DFT results

1. HfO₂ with the monoclinic P21/c structure and 6.25% cationic substitution by Ce, coherent with the (111) plane of the polar phase at +1% biaxial strain, in its own most stable orientation, one SQS supercell (Hf₃₀Ce₂O₆₄): GGA-PBEsol (remark: not checked against measurements; the monoclinic phase is strongly distorted) short lattice constant of the pseudocubic cell 5.078 Å, median of the three pseudocubic lattice parameters 5.195 Å, longest pseudocubic lattice parameter 5.434 Å
2. monoclinic (P21/c) HfO2 with Sr on 6.25% of the cation sites and compensating vacancies on 3.12% of the O sites, stress-free, one quasi-random Hf30Sr2O62 cell: GGA-PBEsol (remark: not checked against measurements) short lattice constant of the pseudocubic cell 5.134 Å, median of the three pseudocubic lattice parameters 5.183 Å, longest pseudocubic lattice parameter 5.313 Å
3. cobalt-doped ZrO₂, monoclinic P21/c polymorph, 3.12% cation-site substitution, 1.56% of O sites vacant as compensation, fully relaxed Zr₃₁CoO₆₃ supercell, one special quasi-random structure: LDA (remark: not checked against measurements) short lattice constant of the pseudocubic cell 5.090 Å, median of the three pseudocubic lattice parameters 5.167 Å, longest pseudocubic lattice parameter 5.244 Å
4. HfO₂ in the non-polar Pbcn phase with W substituting on 12.5% of cation sites and cation vacancies on 6.25% of cation sites compensating the charge, fully relaxed Hf₂₆W₄O₆₄ supercell, one special quasi-random structure: GGA-PBEsol (remark: not checked against measurements) short lattice constant of the pseudocubic cell 4.864 Å, median of the three pseudocubic lattice parameters 5.194 Å, longest pseudocubic lattice parameter 5.725 Å
5. HfO₂ in the monoclinic P21/c structure, Si content 3.12% of cation sites, uncompensated oxygen-vacancy content 3.12% of oxygen sites, fully relaxed Hf₃₁SiO₆₂ supercell, one special quasi-random structure: LDA (remark: not checked against measurements) short lattice constant of the pseudocubic cell 5.060 Å, median of the three pseudocubic lattice parameters 5.115 Å, longest pseudocubic lattice parameter 5.230 Å
6. tetragonal (P42/nmc) Hf0.5Zr0.5O2 with Al on 3.12% of the cation sites and Ta on 3.12% of the cation sites, stress-free, one quasi-random Hf15Zr15AlTaO64 cell: r2SCAN+rVV10 (remark: not checked against measurements) short lattice constant of the pseudocubic cell 5.055 Å, median of the three pseudocubic lattice parameters 5.057 Å, longest pseudocubic lattice parameter 5.197 Å
7. antipolar o-ZrO₂ (Pbca) with 3.12% Mg cation substitution compensated by 1.56% vacancies on the O sublattice, coherent with the (001) plane of the polar phase at -1% biaxial strain, in its own most stable orientation, one SQS supercell (Zr₃₁MgO₆₃): r2SCAN+rVV10 (remark: not checked against measurements) short lattice constant of the pseudocubic cell 5.008 Å, median of the three pseudocubic lattice parameters 5.118 Å, longest pseudocubic lattice parameter 5.209 Å
8. lanthanum-doped Hf₀.₅Zr₀.₅O₂, monoclinic P21/c polymorph, 12.5% cation-site substitution, 3.12% of O sites vacant as compensation, fully relaxed Hf₁₄Zr₁₄La₄O₆₂ supercell, one special quasi-random structure: r2SCAN+rVV10 (remark: not checked against measurements) short lattice constant of the pseudocubic cell 5.193 Å, median of the three pseudocubic lattice parameters 5.253 Å, longest pseudocubic lattice parameter 5.338 Å
9. monoclinic (P21/c) HfO2 with Lu on 6.25% of the cation sites and Ta on 6.25% of the cation sites, stress-free, one quasi-random Hf28Lu2Ta2O64 cell: r2SCAN+rVV10 (remark: not checked against measurements) short lattice constant of the pseudocubic cell 5.093 Å, median of the three pseudocubic lattice parameters 5.188 Å, longest pseudocubic lattice parameter 5.260 Å
10. monoclinic (P21/c) ZrO2 with Sr on 3.12% of the cation sites and compensating vacancies on 1.56% of the O sites, clamped to the polar phase's (001) plane at +2% biaxial strain, in its own lowest orientation, one quasi-random Zr31SrO63 cell: r²SCAN (remark: not checked against measurements) short lattice constant of the pseudocubic cell 5.179 Å, median of the three pseudocubic lattice parameters 5.182 Å, longest pseudocubic lattice parameter 5.403 Å
11. yttrium-doped ZrO₂, monoclinic P21/c polymorph, 6.25% cation-site substitution, 1.56% of O sites vacant as compensation, coherent with the (111) plane of the polar phase at +1% biaxial strain, in its own most stable orientation, one SQS supercell (Zr₃₀Y₂O₆₃): LDA (remark: not checked against measurements) short lattice constant of the pseudocubic cell 4.932 Å, median of the three pseudocubic lattice parameters 5.062 Å, longest pseudocubic lattice parameter 5.280 Å
12. nonpolar orthorhombic Pbcn polymorph of HfO₂, in-plane lattice fixed to the polar phase's (001) plane at -3% biaxial strain, most stable orientation of this phase: r2SCAN+rVV10 (remark: not checked against measurements) short lattice constant of the pseudocubic cell 4.868 Å, median of the three pseudocubic lattice parameters 5.074 Å, longest pseudocubic lattice parameter 5.793 Å
13. tetragonal (P42/nmc) Hf0.5Zr0.5O2 with Sc on 6.25% of the cation sites, compensating vacancies on 1.56% of the O sites and uncompensated vacancies on 1.56% of the O sites, stress-free, one quasi-random Hf15Zr15Sc2O62 cell: r²SCAN (remark: not checked against measurements) short lattice constant of the pseudocubic cell 5.078 Å, median of the three pseudocubic lattice parameters 5.081 Å, longest pseudocubic lattice parameter 5.185 Å
14. Sc-doped polar orthorhombic Hf₀.₅Zr₀.₅O₂ (Pca2₁) with Sc on 6.25% of cation sites and charge-compensating vacancies on 1.56% of O sites, coherent with the (111) plane of the polar phase at 0% biaxial strain, in its own most stable orientation, one SQS supercell (Hf₁₅Zr₁₅Sc₂O₆₃): LDA (remark: not checked against measurements) short lattice constant of the pseudocubic cell 5.001 Å, median of the three pseudocubic lattice parameters 5.026 Å, longest pseudocubic lattice parameter 5.184 Å
15. aluminum and silicon co-doped monoclinic ZrO₂ (P21/c) on 12.5% and 6.25% of cation sites respectively, with 3.12% of O sites vacant for charge compensation, fully relaxed Zr₂₆Al₄Si₂O₆₂ supercell, one special quasi-random structure: r²SCAN (remark: not checked against measurements) short lattice constant of the pseudocubic cell 5.100 Å, median of the three pseudocubic lattice parameters 5.104 Å, longest pseudocubic lattice parameter 5.355 Å
16. magnesium-doped ZrO₂, monoclinic P21/c polymorph, 3.12% cation-site substitution, 1.56% of O sites vacant as compensation, fully relaxed Zr₃₁MgO₆₃ supercell, one special quasi-random structure: r²SCAN (remark: not checked against measurements) short lattice constant of the pseudocubic cell 5.159 Å, median of the three pseudocubic lattice parameters 5.209 Å, longest pseudocubic lattice parameter 5.332 Å
17. antipolar orthorhombic (Pbca) Hf₀.₅Zr₀.₅O₂ doped with 6.25 cat.% Ce, coherent with the (111) plane of the polar phase at +2% biaxial strain, in its own most stable orientation, one SQS supercell (Hf₁₅Zr₁₅Ce₂O₆₄): r2SCAN+rVV10 (remark: not checked against measurements) short lattice constant of the pseudocubic cell 5.098 Å, median of the three pseudocubic lattice parameters 5.127 Å, longest pseudocubic lattice parameter 5.300 Å
18. P42/nmc ZrO₂ containing 12.5 cation% Y, 6.25 cation% Si and compensating vacancies on 3.12% of O sites, fully relaxed Zr₂₆Y₄Si₂O₆₂ supercell, one special quasi-random structure: LDA (remark: not checked against measurements) short lattice constant of the pseudocubic cell 5.055 Å, median of the three pseudocubic lattice parameters 5.086 Å, longest pseudocubic lattice parameter 5.089 Å
19. antipolar o-ZrO₂ (Pbca) with 18.8% Fe cation substitution compensated by 4.69% vacancies on the O sublattice, fully relaxed Zr₂₆Fe₆O₆₁ supercell, one special quasi-random structure: r2SCAN+rVV10 (remark: not checked against measurements) short lattice constant of the pseudocubic cell 5.016 Å, median of the three pseudocubic lattice parameters 5.066 Å, longest pseudocubic lattice parameter 5.211 Å
20. tetragonal HfO₂ in P42/nmc with Zr on 25% of cation sites, dopants filling adjacent cation planes in sequence, normal to b of the polar phase, Hf₂₄Zr₈O₆₄ supercell, zero stress: HSE short lattice constant of the pseudocubic cell 5.062 Å, median of the three pseudocubic lattice parameters 5.062 Å, longest pseudocubic lattice parameter 5.190 Å
21. chromium-doped Hf₀.₅Zr₀.₅O₂, monoclinic P21/c polymorph, 18.8% cation-site substitution, 4.69% of O sites vacant as compensation, fully relaxed Hf₁₃Zr₁₃Cr₆O₆₁ supercell, one special quasi-random structure: HSE (remark: not checked against measurements) short lattice constant of the pseudocubic cell 5.106 Å, median of the three pseudocubic lattice parameters 5.115 Å, longest pseudocubic lattice parameter 5.273 Å
22. monoclinic Hf₀.₅Zr₀.₅O₂, space group P21/c, coherent with the (001) plane of the polar phase at -3% biaxial strain, in its own most stable orientation, one SQS supercell (Hf₁₆Zr₁₆O₆₄): r2SCAN+rVV10 (remark: not checked against measurements) short lattice constant of the pseudocubic cell 4.889 Å, median of the three pseudocubic lattice parameters 5.093 Å, longest pseudocubic lattice parameter 5.391 Å
23. baddeleyite-type (P21/c) HfO₂ with 6.25% of O sites left empty and no charge compensation of the vacancies, Hf₃₂O₆₀ supercell, zero stress: r²SCAN (remark: not checked against measurements) short lattice constant of the pseudocubic cell 5.104 Å, median of the three pseudocubic lattice parameters 5.183 Å, longest pseudocubic lattice parameter 5.262 Å
24. antipolar orthorhombic (Pbca) Hf₀.₅Zr₀.₅O₂ doped with 9.38 cat.% Ce, fully relaxed Zr₁₅Hf₁₄Ce₃O₆₄ supercell, one special quasi-random structure: r²SCAN short lattice constant of the pseudocubic cell 5.071 Å, median of the three pseudocubic lattice parameters 5.124 Å, longest pseudocubic lattice parameter 5.275 Å